Simulation summary

crystal & case & functional & remark & result \\
\hline
amorphous mixed oxide of indium, gallium and zinc in the atomic proportions 10:1:1 & O atom (neighbours In at 2.12 Å (which has 6 O), In at 2.15 Å (5 O), In at 2.20 Å (6 O), In at 2.27 Å (5 O)), melt-quench model no. 7, without defects, 1 eV smearing, energy calibration from the experimental ZnO peak position & LAK with a full core hole on r2SCAN geometries & such values missed their lab check; a learned potential made the glass & O K-edge XANES onset energy at σ = 0.25 Mb 531.87 eV; centroid energy of the O K-edge absorption spectrum between 528 and 548 eV 538.04 eV; oxygen K-edge absorption peak energy (1st of 2 peaks) 533.8 eV; O K-edge XAS peak position (peak 2 of 2) 538.9 eV \\
amorphous ternary oxide containing gallium and zinc in a mole ratio of 1 to 1 & O atom (neighbours Ga at 1.83 Å (which has 4 O), Ga at 1.88 Å (4 O), Zn at 1.97 Å (5 O)), melt-quench model no. 7, without defects, 1 eV smearing, energy calibration from the experimental ZnO peak position & r2SCAN with a full core hole & such values missed their lab check; a learned potential made the glass & O K-edge XANES onset energy at σ = 0.25 Mb 532.63 eV; centroid energy of the O K-edge absorption spectrum between 528 and 548 eV 538.79 eV; oxygen K-edge absorption peak energy (1st of 3 peaks) 534.7 eV; O K-edge XAS peak position (peak 2 of 3) 538.3 eV; photon energy at the 3rd of 3 O K-edge absorption maxima 546.4 eV \\
amorphous InGaZnO4 of low density (5.24 g/cm³) & O atom (neighbours Ga at 1.90 Å (which has 4 O), Ga at 1.93 Å (5 O), In at 2.06 Å (4 O); 2.32 Å from the defect) at an O vacancy (charge +2; the missing O was bonded to 1 In, 1 Ga and 1 Zn; nearest metals Ga at 2.1 Å, In at 2.4 Å, Zn at 2.4 Å, Zn at 2.8 Å and In at 3.2 Å), 1 eV broadening, energy scale calibrated to ZnO's measured peak & LAK with a full core hole on r2SCAN geometries & such values missed their lab check; a learned potential made the glass & O K-edge XANES onset energy at σ = 0.25 Mb 531.94 eV; centroid energy of the O K-edge absorption spectrum between 528 and 548 eV 538.40 eV; photon energy hν of the single maximum in the O K-edge photoabsorption cross-section 536.3 eV \\
amorphous mixed oxide of indium, gallium and zinc in the atomic proportions 2:1:1 & O atom (of a hydroxyl; neighbours In at 2.13 Å (which has 4 O), In at 2.39 Å (6 O), In at 2.57 Å (6 O); H at 0.968 Å; 0.97 Å from the defect) at interstitial H (charge +1; as a hydroxyl; nearest metals In at 2.6 Å, In at 2.8 Å, In at 2.8 Å, In at 3.0 Å and Ga at 3.1 Å), broadened by 1 eV, energy scale aligned to the experimental peak of ZnO & LAK with a full core hole on r2SCAN geometries & such values missed their lab check; a learned potential made the glass & O K-edge XANES onset energy at σ = 0.25 Mb 532.74 eV; centroid energy of the O K-edge absorption spectrum between 528 and 548 eV 538.79 eV; oxygen K-edge absorption peak energy (1st of 2 peaks) 535.1 eV; O K-edge XAS peak position (peak 2 of 2) 541.6 eV \\
amorphous mixed oxide of indium, gallium and zinc in the atomic proportions 2:3:1 & O atom (neighbours Zn at 1.88 Å (which has 4 O), In at 2.07 Å (5 O), In at 2.09 Å (6 O)), melt-quench model no. 4, without defects, 1 eV smearing, energy calibration from the experimental ZnO peak position & r2SCAN with a full core hole & such values missed their lab check; a learned potential made the glass & O K-edge XANES onset energy at σ = 0.25 Mb 531.50 eV; centroid energy of the O K-edge absorption spectrum between 528 and 548 eV 538.54 eV; oxygen K-edge absorption peak energy (1st of 4 peaks) 533.4 eV; O K-edge XAS peak position (peak 2 of 4) 536.8 eV; photon energy at the 3rd of 4 O K-edge absorption maxima 540.5 eV; X-ray absorption peak energy E$_{p}$ (O K edge, 4th of 4 peaks) 543.7 eV \\
amorphous mixed oxide of indium, gallium and zinc in the atomic proportions 2:1:3 & mean spectrum of 8 random O atoms, melt-quench model no. 7, without defects, 1 eV smearing, energy calibration from the experimental ZnO peak position & r2SCAN with a full core hole & such values missed their lab check; a learned potential made the glass & O K-edge XANES onset energy at σ = 0.25 Mb 532.00 eV; centroid energy of the O K-edge absorption spectrum between 528 and 548 eV 538.47 eV; photon energy hν of the single maximum in the O K-edge photoabsorption cross-section 535.0 eV \\
amorphous ternary oxide containing indium and zinc in a mole ratio of 2 to 1 & O atom (neighbours In at 2.05 Å (which has 5 O), In at 2.13 Å (4 O), In at 2.19 Å (5 O); 3.24 Å from the defect) at an O vacancy (charge 0; the missing O was bonded to 3 In and 1 Zn; nearest metals In at 2.0 Å, In at 2.1 Å, In at 2.5 Å, Zn at 2.8 Å and In at 3.0 Å), broadened by 1 eV, energy scale aligned to the experimental peak of ZnO & r2SCAN with a full core hole & such values missed their lab check; a learned potential made the glass; it may ionize in a larger cell & O K-edge XANES onset energy at σ = 0.25 Mb 530.65 eV; centroid energy of the O K-edge absorption spectrum between 528 and 548 eV 538.17 eV; oxygen K-edge absorption peak energy (1st of 2 peaks) 532.7 eV; O K-edge XAS peak position (peak 2 of 2) 535.1 eV \\
amorphous ternary oxide containing indium and zinc in a mole ratio of 1 to 1 & O atom (neighbours Zn at 1.92 Å (which has 4 O), In at 2.10 Å (5 O), In at 2.11 Å (6 O)), melt-quench model no. 5, without defects, 1 eV smearing, energy calibration from the experimental ZnO peak position & LAK with a full core hole on r2SCAN geometries & such values missed their lab check; a learned potential made the glass & O K-edge XANES onset energy at σ = 0.25 Mb 531.26 eV; centroid energy of the O K-edge absorption spectrum between 528 and 548 eV 538.26 eV; oxygen K-edge absorption peak energy (1st of 2 peaks) 532.9 eV; O K-edge XAS peak position (peak 2 of 2) 537.7 eV \\
amorphous mixed oxide of indium, gallium and zinc in the atomic proportions 5:1:6 & O atom (neighbours In at 2.08 Å (which has 5 O), In at 2.21 Å (5 O), Zn at 2.22 Å (6 O), In at 2.40 Å (5 O)), melt-quench model no. 7, without defects, 1 eV smearing, energy calibration from the experimental ZnO peak position & LAK with a full core hole on r2SCAN geometries & such values missed their lab check; a learned potential made the glass & O K-edge XANES onset energy at σ = 0.25 Mb 531.16 eV; centroid energy of the O K-edge absorption spectrum between 528 and 548 eV 537.90 eV; oxygen K-edge absorption peak energy (1st of 3 peaks) 532.7 eV; O K-edge XAS peak position (peak 2 of 3) 534.8 eV; photon energy at the 3rd of 3 O K-edge absorption maxima 537.4 eV \\
amorphous ternary oxide containing indium and gallium in a mole ratio of 1 to 5 & O atom (neighbours Ga at 1.83 Å (which has 5 O), Ga at 1.89 Å (4 O), Ga at 1.99 Å (6 O)), melt-quench model no. 2, without defects, 1 eV smearing, energy calibration from the experimental ZnO peak position & r2SCAN with half a core hole & such values missed their lab check; a learned potential made the glass & O K-edge XANES onset energy at σ = 0.25 Mb 532.87 eV; centroid energy of the O K-edge absorption spectrum between 528 and 548 eV 539.50 eV; oxygen K-edge absorption peak energy (1st of 2 peaks) 534.8 eV; O K-edge XAS peak position (peak 2 of 2) 540.0 eV \\
amorphous mixed oxide of indium, gallium and zinc in the atomic proportions 3:1:2 & O atom (neighbours Zn at 1.95 Å (which has 4 O), Zn at 2.07 Å (4 O), In at 2.18 Å (5 O), In at 2.22 Å (5 O)), melt-quench model no. 6, without defects, 1 eV smearing, energy calibration from the experimental ZnO peak position & r2SCAN with a full core hole & such values missed their lab check; a learned potential made the glass & O K-edge XANES onset energy at σ = 0.25 Mb 531.58 eV; centroid energy of the O K-edge absorption spectrum between 528 and 548 eV 538.35 eV; oxygen K-edge absorption peak energy (1st of 3 peaks) 535.4 eV; O K-edge XAS peak position (peak 2 of 3) 538.1 eV; photon energy at the 3rd of 3 O K-edge absorption maxima 546.0 eV \\
amorphous ternary oxide containing gallium and zinc in a mole ratio of 5 to 1 & O atom (neighbours Ga at 1.84 Å (which has 4 O), Ga at 1.93 Å (5 O), Zn at 1.97 Å (4 O)), melt-quench model no. 4, without defects, 1 eV smearing, energy calibration from the experimental ZnO peak position & LAK with a full core hole on r2SCAN geometries & such values missed their lab check; a learned potential made the glass & O K-edge XANES onset energy at σ = 0.25 Mb 532.52 eV; centroid energy of the O K-edge absorption spectrum between 528 and 548 eV 538.63 eV; oxygen K-edge absorption peak energy (1st of 5 peaks) 534.1 eV; O K-edge XAS peak position (peak 2 of 5) 535.7 eV; photon energy at the 3rd of 5 O K-edge absorption maxima 538.5 eV; X-ray absorption peak energy E$_{p}$ (O K edge, 4th of 5 peaks) 541.4 eV \\